Compound & Space group & Case & Functional & Remark & Result & expt. \\
\hline
rutile O2Sn(001) surface & - & 4.9-Å-thick slab & HSE06@PBE & - & electron affinity (EA) 5.8 eV & O2Sn (P42/mnm): electron affinity = 4.9 eV \\
Si5C4Ge & Cm & - & GGA-PBE & - & cell parameter a 5.582 Å; b-axis length 16.66 Å; unit cell dimension c 3.133 Å & - \\
rhombohedral Ba4CdHgSn2 & R-3m & - & PET-MAD-S 1.6 (machine-learned potential) & without LO-TO splitting & top zone-centre optical mode 98 cm⁻¹ & - \\
orthorhombic ScSi4V & F222 & - & vdW-DF-C09 & doubtful: it includes the strain energy of another functional's geometry & formation energy -0.5 eV/atom & - \\
9R Li & R-3m & Cd substituting for Li (site 2 of 2), 1 in 48 & vdW-DF-cx & - & average DOS within approximately ±0.4 eV of the Fermi level 0.434 states/eV per atom & - \\
TaNbTi6Si8 & Fmmm & - & PET-OMat-S (machine-learned potential) & - & bulk modulus K 139 GPa & - \\
cubic LiSbZn & F-43m & S-for-Sb substitution, 1 in every 8 substituted & mBJ & - & computed widest DOS gap near the Fermi level EF 0.640 eV; computed occupied-unoccupied gap 0.000 eV & - \\
MnP-type PW & Pnma & - & GGA-PBE & - & average DOS within approximately ±0.2 eV of the Fermi level 0.416 states/eV per atom & - \\